We ran r2SCAN on AgCu2O4 in P21/c and found that its calculated energy gap is 0.00 eV.
We ran band alignment (HSE06, as a correction to r²SCAN+rVV10) on a (100)-oriented orthorhombic GaO$_{2}$H$_{2}$F surface in P2$_{1}$2$_{1}$2$_{1}$ (atoms: as cut, against: InP) and found that its ΔE$_{c}$ relative to InP (HSE06) is 0.37 eV, its HSE06 VBO for holes coming from InP is 4.19 eV and its lower of the HSE06 electron and hole injection barriers from InP is 0.37 eV.